Computed values

PF2 adsorbed on Ni/Si-terminated NiSi(111) was studied in RPBE//rev-vdW-DF2 (remark: the same calculation in rev-vdW-DF2 missed its lab check), where its formation energy (against HF(g), PH3(g) and H2(g)) equals -0.88 eV.

a parallel bilayer of H-WTe2 on H-MoTe2 sliding from AbA BcB to AbA CaC stacking (stacking order: bottom → top, anions: uppercase, in-plane lattices: strained to match) was studied in rev-vdW-DF2 (remark: not checked against measurements), where its lattice constant equals 3.527 Å, its change in the electrostatic potential step (vacuum above minus below) equals 114.2 mV and its switchable 2D polarization (half the magnitude of the change in the vertical dipole per area) equals 0.505 pC/m.

the removal of one fluorine atom from an isolated RhF4 molecule to leave RhF3 was studied in CCSD(T)//ωB97X-D3(BJ) (remark: not checked against measurements), where its bond dissociation energy at 0 K equals 2.69 eV.

Within rev-vdW-DF2//r2SCAN+rVV10, the reaction [C2H3O2]* + MoO2Cl2 → Cl* + [C2H3O2]MoO2Cl* at a full inhibitor layer of acetic acid (bound by AcOH → C2H3O2* + ½ H2; 7.6 per nm²) on bare Ru(0001) (1.57 nm² cell) (remark: not checked against measurements; a lower path may exist; an unconfirmed saddle; the adsorbed precursor is ionized, so this holds only at about one per cell) is found to have an activation barrier (from the adsorbed state) of 1.77 eV.

Within scalar-relativistic r2SCAN, the isolated neutral S–Te diatomic system (lowest state found, impact parameter b = 0, vs. Ecm) (remark: not checked against measurements) is found to have a distance of closest approach (at 1000 eV) of 0.580 Å.

Within transition-state theory on optB88-vdW//r2SCAN+rVV10, the reaction [C4H9O3P]H* + Ru(EtCp)2 → [C4H9O3P]Ru(EtCp)* + EtCpH (Ru(EtCp)2 = bis(ethylcyclopentadienyl)ruthenium) at a full inhibitor layer of butylphosphonic acid (bound by BuPO3H2 + OH* → PC4H10O3* + H2O; 0.7 per nm²) on SiOCH, modeled as methylated amorphous SiO2 with 2.8 Si-CH3 and 1.4 OH per nm² (lateral cell area 1.45 nm², under 10 Pa of gas) (remark: not checked against measurements; one patch of a glass that a learned potential made; the slab may have a lower form; with estimated vibrations) is found to have a Arrhenius activation energy of the reaction from the adsorbed state (250 °C) of 1.79 eV, a log10 of the rate constant of the reaction from the adsorbed state in s⁻¹ (250 °C) of -4.0, a log10 of the reverse rate constant in s⁻¹ (250 °C) of 5.1, a Arrhenius activation energy of desorption of the gaseous product (250 °C) of 1.38 eV, a log10 of the rate constant of desorption of the gaseous product in s⁻¹ (250 °C) of 6.0 and a log10 of the reaction probability per collision (250 °C) of -12.2.

the gas-phase dissociative ionization e⁻ + TiCpMe2 → TiMe2⁺ + Cp + 2 e⁻ was studied in B2GP-PLYP-D3(BJ)//ωB97X-D3(BJ) (remark: not checked against measurements), where its thermochemical threshold energy at 0 K equals 10.96 eV.

Tetrakis(dimethylamido)molybdenum adsorbed on a full inhibitor layer of acetic acid (bound by AcOH → C2H3O2* + ½ H2; 7.4 per nm²), less one molecule per cell, on bare (110) face of tungsten (1.48 nm² of surface per supercell) was studied in transition-state theory on optB88-vdW//r2SCAN+rVV10 (remark: not checked against measurements; with estimated vibrations), where its log10 of the rate constant of molecular desorption in s⁻¹ (150 °C) equals 12.8.

A Ge atom occupying a Cu lattice site in cuprite Cu2O (using elemental reference phases for the atomic chemical potentials) was studied in r2SCAN with HSE06 band edges (remark: not checked against measurements), where its formation energy with Fermi level in mid gap equals 0.83 eV and its most stable charge with Fermi level in mid gap equals 1 e.

Within HSE06-D3//r2SCAN+rVV10, GaEt3 adsorbed on Ge(100)-(2×1), with one H on each dimer atom (adsorbed as the whole molecule, 0.78 per square nanometre) (remark: not checked against measurements) is found to have an adsorption energy (negative if bound) of -0.83 eV.

the gas-phase reaction Al(N(CH3)2)Br2 → AlHBr2 + CH3NCH2 was studied in transition-state theory on ωB97M(2)//PBE0-D3(BJ) with Lindemann falloff (remark: the same calculation in ωB97M-V missed its lab check on main-group rates; the saddle lies below the separated products), where its log10 of the rate constant in s⁻¹ (300 °C, in 100 Pa of N2) equals -2.1.

the N_O-H complex near the amorphous Al2O3/bixbyite In2O3(001) interface (7.2 Å past interface 1 into the bixbyite In2O3) was studied in TASK (remark: one site in one model; the passivant doesn't stay bonded at the defect; the same calculation in HSE06 missed its lab check), where its transition level above valence band of bixbyite In2O3 (+3/0) equals 0.37 eV.

gaseous MoSF⁻ (quintet, anion of: fluorosulfidomolybdenum) was studied in ωB97X-D3(BJ) (remark: a ground state's spin is unsure), where its Hirshfeld charge on the Mo atom equals 0.09 e, its Hirshfeld charge on the S atom equals -0.68 e, its Hirshfeld charge on the F atom equals -0.41 e, its Hirshfeld spin population on the Mo atom equals 3.79, its Hirshfeld spin population on the S atom equals 0.12 and its Hirshfeld spin population on the F atom equals 0.09.

Within r2SCAN+rVV10, PH3 adsorbed on bare Si(100), with buckled dimers (p(2×2)) (coverage 0.85 per nm², intact) (remark: this method missed its lab check) is found to have an adsorption energy (negative if bound) of -1.29 eV.

the reaction 2 Rh(acac)3(g) + 9 Al(N(CH3)2)3(g) + 15/2 H2(g) → Rh2Al9(s) + 6 CH3CHCH2(g) + 27 CH3NCH2(g) + 6 C2H4(g) + 12 H2O(g) (acac: acetylacetonate) was studied in r2SCAN+rVV10//rev-vdW-DF2 (remark: this method missed its lab check, putting depositions too far uphill), where its electronic reaction energy equals 34.60 eV, its reaction free energy with each gas at 1 bar (200 °C) equals 5.72 eV, its reaction free energy with each gas at 1 bar (300 °C) equals 0.13 eV and its reaction free energy with each gas at 1 bar (400 °C) equals -5.41 eV.

Within rev-vdW-DF2, an ordered monolayer of the phosphonic acid C4H11O3P (R-PO(OH)2 → RPO3H* + H*, R = butyl, H* on a surface anion) on bare monoclinic ZrO2(-111) substrate (remark: this kind of calculation missed its lab check; at one density or more, a proton has passed between the heads, so the equation gives their average form; at one density or more, protons moved, so the layer isn't quite the equation's product) is found to have a packing density with the lowest energy per molecule (out of 2.25 and 4.51) of 2.25 molecules/nm².

A surface O atom (bonded to Ga and In; accepting an H bond from N; 0.4 Å below the adsorbate-free surface's top heavy atom) beside reacted Ta(NMe2)5 (turned into C10H31N5Ta (with H from the slab, on Ga and O)) on amorphous InGaZnO4 with 6.9 OH per nm² (coverage 0.86 per nm²) was studied in r2SCAN+rVV10 (remark: one small patch, and a learned potential made the glass; the surface is metastable, as it has a lower form; other products may be lower), where its bond length O-Ga equals 1.84 Å, its bond length O-In equals 2.01 Å and its hydrogen-bond length from H to its acceptor (accepted from N) equals 1.45 Å.

B2 adsorbed on Si-terminated IrSi(011) (axes b < a < c) was studied in rev-vdW-DF2, where its net Bader charge on the adsorbate equals 0.05 e, its work function change on adsorption (one adsorbate per 1.57 nm²) equals -0.06 eV and its highest harmonic wavenumber of the adsorbate equals 884 cm-1.

an isolated pair of neutral F and Kr atoms (lowest electronic state found, spin-unrestricted) was studied in scalar-relativistic r2SCAN, where its expectation value of S² (0.45 Å apart) equals 0.75, its expectation value of S² (0.5 Å apart) equals 0.75, its expectation value of S² (0.6 Å apart) equals 0.75, its expectation value of S² (0.7 Å apart) equals 0.75, its expectation value of S² (0.8 Å apart) equals 0.75 and its expectation value of S² (0.9 Å apart) equals 0.75.

A Mn atom occupying a Ti lattice site in CTi (Fm-3m) was studied in PBEsol on r2SCAN geometries (remark: not checked against measurements), where its solution energy (against bulk Mn and bulk Ti) equals 2.59 eV.

Within r2SCAN+rVV10, butanethiol adsorbed on bare TiN(100) surface (1.16 nm² of surface per supercell) is found to have a change in the cell's dipole moment on adsorption (positive if its positive end points outward) of 0.30 e Å, a change in work function on adsorption of -0.48 eV, a zero-point correction to the adsorption energy of 0.02 eV and a harmonic entropy of adsorption (250 °C, 1 bar) of -181 J/(mol K).

polar orthorhombic (Pca21) Hf0.5Zr0.5O2 with Ce on 18.8% of the cation sites (stress-free, one quasi-random Hf13Zr13Ce6O64 cell, single domain, axis 1 the long one and 3 along the polarization as counted from fluorite) was studied in DFT (LDA) (remark: not checked against measurements), where its elastic constant C11 equals 370 GPa, its elastic constant C22 equals 403 GPa, its elastic constant C33 equals 393 GPa, its elastic constant C23 equals 153 GPa, its elastic constant C13 equals 140 GPa and its elastic constant C12 equals 164 GPa.

Within PBEsol on HSE06 geometries, a Cu atom occupying a Ga lattice site in beta-Ga2O3 (C2/m) (net charge -1, electron spin 1/2, host Ga site with 6 bonds to O averaging 2.00 Å, symmetry close to C1) is found to have a net spin on all the Cu atoms of 0.64 electrons, a net spin on all the Ga atoms of 0.01 electrons and a net spin on all the O atoms of 0.34 electrons.

Within harmonic transition-state theory on RPBE//rev-vdW-DF2, the decomposition of N2H4* to NH2NH* + H* over Mo(110) in the presence of coadsorbed cyclopentadienyl (Cp) at 1.7 nm⁻² (slab area 1.75 × 10⁻¹⁴ cm² per cell) is found to have a log10 of the forward rate constant in s⁻¹ (200 °C) of 8.4, a log10 of the forward rate constant in s⁻¹ (300 °C) of 9.2, a log10 of the forward rate constant in s⁻¹ (400 °C) of 9.7 and a log10 of the backward rate constant in s⁻¹ (300 °C, per site at unit coverages) of -1.0.